DFT results

Zr at the Cu Σ11 (332) symmetric tilt GB with [1-10] tilt axis (fcc), areal solute density 1/1.20 nm⁻² / r²SCAN (remark: this method missed its lab check) / energy change on moving the solute from a substitutional site in bulk Cu to the most stable segregation site -0.85 eV